With r2SCAN meta-GGA, we obtain for Al2PtMo5 [P-4m2, #115] (in the Mo5CuAl2 lattice) a density of electronic states g(E) within roughly 0.2 eV on either side of the Fermi level of 0.701 states/eV per atom.
With DFT-LDA, we obtain for Sn7C [Pmm2, #25] a density of electronic states g(E) within roughly 0.2 eV on either side of the Fermi level of 0.210 states/eV per atom.
With DFT-LDA, we obtain for TiGe [Immm, #71] a density of electronic states g(E) within roughly 0.2 eV on either side of the Fermi level of 0.710 states/eV per atom.
Calculations on VNbC2 [P-6m2] with r2SCAN meta-GGA yield a density of electronic states g(E) within roughly 0.2 eV on either side of the Fermi level of 0.566 states/eV per atom, an average vF of 4.535 10⁵ m/s, a direction-averaged Drude plasma frequency of 5.351 eV, a bare in-plane plasma frequency ωp,ab of 4.616 eV, a Drude plasma frequency for light polarized along c of 6.579 eV and an orientation-averaged ρλ product of 8.476 10⁻¹⁶ Ω m².
With LDA+SOC, we obtain for NiRhMo [P6_3/mmc, #194] a density of electronic states g(E) within roughly 0.2 eV on either side of the Fermi level of 1.766 states/eV per atom and a largest local magnetic moment (spin contribution) of 0.001 Bohr magnetons.
With HSE06 hybrid DFT, we obtain for rutile NbO2 [P42/mnm] (at 2.5 GPa) a density of electronic states g(E) within roughly 0.2 eV on either side of the Fermi level of 0.312 states/eV per atom.
With DFT (PBEsol), we obtain for Ir2CuAl [Fm-3m] a density of electronic states g(E) within roughly 0.2 eV on either side of the Fermi level of 0.962 states/eV per atom and an average vF of 3.763 10⁵ m/s.
Calculations on BaPd2Al [Pmmn] with WC (remark: doubtful) yield a density of electronic states g(E) within roughly 0.2 eV on either side of the Fermi level of 0.413 states/eV per atom.
Calculations on Ni2TiSi2 [I4/mmm, #139] with DFT (PBEsol) yield a density of electronic states g(E) within roughly 0.2 eV on either side of the Fermi level of 0.772 states/eV per atom, a shear modulus (VRH average) of 67.52 GPa, a VRH-averaged elastic modulus E of 180.1 GPa, an elastic stiffness constant C11 of 221.1 GPa, an elastic stiffness constant C12 of 140.3 GPa and an elastic stiffness constant C13 of 155.7 GPa.
Calculations on WSi2 [Fddd, #70] with HISS yield a density of electronic states g(E) within roughly 0.2 eV on either side of the Fermi level of 0.141 states/eV per atom.
With r2SCAN meta-GGA, we obtain for Lu2ZnC [P63/mmc] a density of electronic states g(E) within roughly 0.2 eV on either side of the Fermi level of 0.926 states/eV per atom.
With HSE06 hybrid DFT, we obtain for Ba2Zn2SiAl [P-6m2, #187] (in the Ba2Zn2SiSn lattice) a density of electronic states g(E) within roughly 0.2 eV on either side of the Fermi level of 0.524 states/eV per atom.